Calculated properties

Ti3Pt5 [P4/mmm, tetragonal] was studied in GGA-PBEsol, where its energy of formation equals -0.90 eV/atom.

Within BEEF-vdW, Ga2AlSbAs2 [C222, orthorhombic] is found to have a volume of 21.4 Å³/atom.

Within r2SCAN meta-GGA, WSi3C4 [Amm2, orthorhombic] ((001) in-plane biaxial strain of -1.5%) is found to have a lowest optical phonon at the zone centre (negative if imaginary) of 143.5 cm⁻¹.

Mg3Cd2 [C2/m] was studied in GGA-PBEsol (remark: doubtful: it relaxed to a cell whose proportions differ from the given one's by over 8%), where its density of states within about 0.4 eV of the Fermi level equals 0.336 states/eV per atom and its highest zone-centre vibration of the computed cell equals 282.5 cm⁻¹.

NaPS2 [C2/c, monoclinic] was studied in GGA-PBEsol, where its volume equals 21.0 Å³/atom.

Within HSE06 hybrid DFT, TiNiAs [P63/mmc] (on the lattice of HfNiAs) is found to have a density of states within about 0.2 eV of the Fermi level of 0.466 states/eV per atom, a spin polarisation near the Fermi level of 17.96 % and a largest spin moment on one atom of 0.128 μB.

NaH2N [P-421m] (-0.5% biaxial strain in the (001) plane) was studied in rMGGAC, where its calculated band gap equals 3.47 eV.

Within MACE-MPA-0 (machine-learned potential), TiPdAl [P-62m, hexagonal] is found to have a lowest optical phonon at the zone centre (negative if imaginary) of 92.78 cm⁻¹.

Within rSCAN, AuCuHgSnS4 [I-4, tetragonal] (remark: doubtful: it includes the strain energy of another functional's geometry) is found to have an energy of formation of -0.30 eV/atom.

Within HISS, Ru2AlCu [R-3m, rhombohedral] is found to have a density of states within about 0.2 eV of the Fermi level of 0.503 states/eV per atom and a mean Fermi velocity of 3.001 10⁵ m/s.

Within r2SCAN+D3(BJ), CdInBiTe [R3m, rhombohedral] (remark: doubtful: it includes the strain energy of another functional's geometry) is found to have an energy of formation of -0.26 eV/atom.

Within OFR2, InGaAl2N4 [P-42m, tetragonal] is found to have a calculated band gap of 1.91 eV.

Within PET-OMAD-S (machine-learned potential), RbK3Se2 [P-4m2] is found to have a shear modulus (Hill average) of 6.62 GPa, a Young's modulus (Hill average) of 17.56 GPa, an elastic constant C11 of 25.43 GPa, an elastic constant C12 of 13.40 GPa, an elastic constant C13 of 11.71 GPa and an elastic constant C33 of 27.37 GPa.

Within HSE06 hybrid DFT, Sc2RuPd [P4/mmm, tetragonal] is found to have a volume of 17.0 Å³/atom.

Within r2SCAN meta-GGA, ordered Mg0.5Hg0.5S [P3m1, trigonal] is found to have a lowest optical phonon at the zone centre (negative if imaginary) of 21.48 cm⁻¹.

CaYIr3Rh [R3m] was studied in DFT-LDA, where its density of states within about 0.4 eV of the Fermi level equals 0.792 states/eV per atom.

K5AuAs2 [R-3m, rhombohedral] was studied in MACE-MPA-0+D3(BJ) (machine-learned potential) (remark: without LO-TO splitting), where its top optical phonon equals 199 cm-1.

Within rigid-ion Morse (force field), BaSr2ZnSi2O8 [P-3m1] is found to have a bulk modulus of 92 GPa.

Within GGA-PBEsol, La2Ru2GeSi [P4mm, tetragonal] is found to have a lowest optical phonon at the zone centre (negative if imaginary) of 97.24 cm⁻¹, a resistivity from phonons at 300 K (in the basal plane) of 58.68 μΩ cm, a resistivity from phonons at 300 K (along c) of 39.17 μΩ cm, an electron-phonon coupling constant λ of 0.477 and an electrons' mean free path at 300 K of 3.211 nm.

HfCuGa2 [P4/mmm, tetragonal] (at the lattice parameters of TaCuGa2) was studied in GGA-PBEsol, where its resistivity from phonons at 300 K (in the basal plane) equals 13.17 μΩ cm, its resistivity from phonons at 300 K (along c) equals 9.057 μΩ cm, its electron-phonon coupling constant λ equals 0.262 and its electrons' mean free path at 300 K equals 13.01 nm.

Within PET-OMat-S (machine-learned potential), Y3Au2In [P4/mmm, tetragonal] is found to have a bulk modulus of 71 GPa.

Within MACE-MPA-0 (machine-learned potential), Co2Zn2Ge [P-3m1, trigonal] (-2.4% strain along [11-20], no Poisson relaxation) is found to have an energy relative to the unstrained cell of 5.678 meV/atom and a uniaxial stress, positive in tension of -5.608 GPa.

tetragonal Mn3Ga was studied in MACE-MPA-0 (machine-learned potential) (remark: without LO-TO splitting), where its top optical phonon equals 217 cm-1.

Within PET-MAD-S 1.6 (machine-learned potential), FrCsAgAlCl6 [F-43m, cubic] (remark: without LO-TO splitting) is found to have a top optical phonon of 300 cm-1.